GGA-PBEsol run on L12 Ni3Fe [Pm-3m, cubic] finished: mean density of states in a window of roughly ±0.2 eV centred on E_F = 0.757 states/eV per atom, Fermi velocity averaged over the Fermi surface = 2.875 10⁵ m/s, DOS spin polarization near E_F = -58.88 %, highest spin moment of any atom = 2.828 Bohr magnetons, polarization-averaged intraband plasma energy = 5.907 eV, product of resistivity and electron mean free path, averaged over directions = 8.405 10⁻¹⁶ Ω m²; vs expt.: ordered moment 3.1 μB (single crystal, for Fe, 300 K, atomically ordered, neutron scattering)
GGA-PBEsol run on Ti2MoPtSi4 [Pm], at 4 GPa finished: mean density of states in a window of roughly ±0.2 eV centred on E_F = 0.465 states/eV per atom
GGA-PBE run on Ni4SiGe3 [Pm, monoclinic], under +1.2% shear between [001] and [100] finished: mean density of states in a window of roughly ±0.2 eV centred on E_F = 0.284 states/eV per atom
GGA-PBEsol run on Zn4SSe3 [Pmm2] finished: mean density of states in a window of roughly ±0.2 eV centred on E_F = 0.155 states/eV per atom
LDA run on GaSbSTe2, nanosheet finished: mean density of states in a window of roughly ±0.2 eV centred on E_F = 0.341 states/eV per atom
r²SCAN+D3(BJ) run on WHfSe2Te2 [P-6m2, hexagonal] finished: mean density of states in a window of roughly ±0.2 eV centred on E_F = 0.262 states/eV per atom
LDA run on titanium(II) sulfide [P63/mmc, hexagonal], ε_[0001] = -1.6%, uniaxial finished: mean density of states in a window of roughly ±0.2 eV centred on E_F = 0.621 states/eV per atom
r²SCAN+rVV10+SOC run on In5Sn [R32, rhombohedral], biaxial ε_∥ = -1%, (0001) plane (remark: doubtful: the k-mesh, or the interpolation on it, may be too coarse) finished: mean density of states in a window of roughly ±0.2 eV centred on E_F = 0.486 states/eV per atom
r²SCAN run on TaMoIr2 [P4/mmm, tetragonal] finished: mean density of states in a window of roughly ±0.2 eV centred on E_F = 0.644 states/eV per atom, Fermi velocity averaged over the Fermi surface = 6.139 10⁵ m/s
LDA run on Sn4Se3Te [Pm, monoclinic], cell parameters taken from Ge4Se3Te finished: mean density of states in a window of roughly ±0.2 eV centred on E_F = 0.070 states/eV per atom
GGA-PBEsol run on CuGaS2 [R-3m] finished: mean density of states in a window of roughly ±0.2 eV centred on E_F = 0.378 states/eV per atom, Fermi velocity averaged over the Fermi surface = 4.344 10⁵ m/s
r²SCAN run on FeB-type hafnium monosilicide, under +4.5% shear between [001] and [010] finished: mean density of states in a window of roughly ±0.2 eV centred on E_F = 0.199 states/eV per atom
GGA-PBEsol run on Li2PtGa [F-43m, cubic], (110) biaxial strain, ε_∥ = +3%, ε_⊥ = 0 finished: mean density of states in a window of roughly ±0.2 eV centred on E_F = 0.353 states/eV per atom, Fermi velocity averaged over the Fermi surface = 8.351 10⁵ m/s, strain energy = 14.73 meV/atom, average in-plane normal stress (+ tensile, − compressive) = 5.443 GPa
PBE+D3(BJ) run on Cu2PF [P-4m2, tetragonal] (remark: doubtful: it relaxed to a cell whose proportions differ from the given one's by over 8%) finished: mean density of states in a window of roughly ±0.2 eV centred on E_F = 0.261 states/eV per atom, Fermi velocity averaged over the Fermi surface = 6.240 10⁵ m/s
revPBE run on HfZrN2 [P4/mmm, tetragonal] finished: mean density of states in a window of roughly ±0.2 eV centred on E_F = 0.320 states/eV per atom, Fermi velocity averaged over the Fermi surface = 9.795 10⁵ m/s
revPBE run on GaBNSb [Pmm2, orthorhombic], pressurized to 3 GPa finished: mean density of states in a window of roughly ±0.2 eV centred on E_F = 0.240 states/eV per atom